First-principles data

| compound | space group | theory | remark | result |
|---|---|---|---|---|
| Ba3Zn2Sn4 | C2/m | BEEF-vdW | - | density of states within about 0.2 eV of the Fermi level 0.291 states/eV per atom |
| Zr2Nb2Si3 | C2/m | GGA-PBEsol | - | density of states within about 0.2 eV of the Fermi level 0.446 states/eV per atom; shear modulus (Hill average) 69.27 GPa; Young's modulus (Hill average) 179.1 GPa; Poisson's ratio (Hill average) 0.293; longitudinal speed of sound in a polycrystal 6.227 km/s; transverse speed of sound in a polycrystal 3.371 km/s |
| CdZn3Se2Te2 | R3m | GGA-PBEsol | - | density of states within about 0.2 eV of the Fermi level 0.335 states/eV per atom |
| CaMgAg2Au3 | C2 | HSE12s | doubtful | density of states within about 0.2 eV of the Fermi level 0.309 states/eV per atom |